DFT results

Crystal, Space group, Method, Formation energy [eV/atom]
monoclinic NiGeP, P2₁/c, DFT-r2SCAN, -0.28